Simulation summary

HfZrC2 in P-3m1, neutral C vacancy (next to 6 Zr), 36-atom cell
functional: GGA-PBEsol
average DOS within approximately ±0.4 eV of the Fermi level: 0.177 states/eV per atom

Ti-Al compound Ti₂Al₃ in P4/m, #83, (110) surface plane, 8.9 Å slab
functional: r2SCAN meta-GGA
mean nearest-neighbour distance: 2.725 Å
height difference between the highest and lowest nuclei in the film: 7.911 Å
minimum distance between any two atoms: 2.667 Å

InAl2N3 in R3, neutral Al vacancy (site 2 of 2), 24-atom cell, from the pure elements
functional: DFT-LDA
remark: doubtful: it includes the strain energy of another functional's geometry
energy of formation: 9.80 eV

Sc2MnRh5B2 in P4/mbm, Cr substituting for Mn, 1 in 4
functional: r2SCAN+rVV10
remark: not the ground state
ΔE_sub: 1.06 eV

ytterbium rhodium phosphide (YbRh₆P₄) in P3, #143, sulfur-for-phosphorus substitution (9-fold site), 1 of 12 replaced
functional: r2SCAN+SOC
remark: doubtful: it includes the strain energy of another functional's geometry
ΔE_sub: 1.81 eV

yttrium scandium oxide (YScO₃) in R3, #146, neutral oxygen vacancy (site 2 of 2), 30-atom supercell
functional: HSE06 hybrid DFT
calculated widest DOS gap near the Fermi level EF: 3.525 eV
calculated highest occupied to lowest unoccupied eigenvalue gap: 1.655 eV
experiment: YScO3 (phase not stated): band gap 5.8 eV (film, co-sputtered on Ge)

AuTi₄C₂As in P6̄m2, #187
functional: r2SCAN meta-GGA
a: 3.133 Å
cell parameter along the c axis: 12.77 Å

Cr-Ru compound CrRu₂ in P6₃/mmc, #194, (101̄0) surface plane, 14.2 Å slab
functional: r2SCAN meta-GGA
remark: doubtful: the run may have ended in a false, metastable or unconverged electronic or spin state
total magnetic moment per atom: 0.11 μB per atom

strontium silver tin germanide (Sr₂Ag₄SnGe₃) in P4̄m2, #115, neutral germanium on the silver site (site 3 of 3), vs. pure elements, 30 atoms/cell
functional: optPBE-vdW
remark: doubtful: it includes the strain energy of another functional's geometry
energy of formation: 0.11 eV

RhAgTe4 in P2/m, neutral Te vacancy (3-fold site), 24-atom cell, from the pure elements
functional: DFT-LDA
remark: doubtful: it includes the strain energy of another functional's geometry
energy of formation: 1.86 eV

Pt-Pd compound Pt₅Pd₃ in P4/mmm, #123, (110) surface plane, 9.8 Å slab
functional: GGA-PBEsol
electron work function: 5.53 eV

CuAg₂AsSe₄ in I4̄, #82, phosphorus-for-arsenic substitution, 1 of 5 replaced
functional: HISS
remark: doubtful
calculated widest DOS gap near the Fermi level EF: 1.297 eV

In4Ga3P3Sb4 in P1
functional: GGA-PBEsol
calculated highest occupied to lowest unoccupied eigenvalue gap: 0.000 eV

In2GaN3 in R3, neutral In vacancy (site 1 of 2), 24-atom cell, from the pure elements
functional: r2SCAN meta-GGA
energy of formation: 5.94 eV

Zr2TaSe4STe in Cm
functional: rev-vdW-DF2
remark: doubtful: it includes the strain energy of another functional's geometry
energy of mixing ΔE_mix (reference states: Zr₂TaSe₅Te and Zr₂TaS₅Te, both in space group Cm): 1.532 meV atom⁻¹

Zr2CoSi in Pmc21, (010) surface, 15.9 Å film
functional: r2SCAN meta-GGA
surface energy σ: 2.08 J m-2

lead tin telluride (Pb₅Sn₃Te₈) in Cmmm, #65, neutral tellurium vacancy (site 1 of 5), vs. pure elements, 32 atoms/cell
functional: GGA-PBEsol
energy of formation: 1.99 eV

calcium copper tin oxide (CaCu₃Sn₄O₁₂) in Im3̄, #204, neutral oxygen vacancy, 40-atom supercell
functional: DFT-LDA
remark: doubtful: the run may have ended in a false, metastable or unconverged electronic or spin state
total spin moment ms of the cell: 0.000 Bohr magnetons
highest spin moment of any atom: 0.000 Bohr magnetons

ZrCs₂Cl₄Br₂(001) surface in C2/m, #12, 12.2 Å slab
functional: DFT-LDA
EA: 3.45 eV

Ti-Rh-Co compound Ti₅RhCo₄ in P4/mmm, #123, (110) surface plane, 8.3 Å slab
functional: GGA-PBEsol
electron work function: 4.18 eV

Ta8W in I4/mmm, (100) surface, 14.7 Å film
functional: HSE06 hybrid DFT
calculated band gap: 0.00 eV

scheelite-type MoSrO₄, cadmium-for-strontium substitution, 1 of 4 replaced
functional: GGA-PBEsol
a: 5.329 Å
cell parameter along the c axis: 11.66 Å
average bond length at the dopant site (8 nearest neighbors): 2.470 Å
change in average atomic volume: -3.979 %

Ti-Cu-Au compound TiCuAu₈ in C2/m, #12
functional: DFT-LDA
average DOS within approximately ±0.4 eV of the Fermi level: 0.450 states/eV per atom

calcium rhodium germanide (CaRhGe₂) in C2/m, #12, neutral germanium on the rhodium site, 32-atom supercell
functional: r2SCAN+SOC
average DOS within approximately ±0.4 eV of the Fermi level: 0.384 states/eV per atom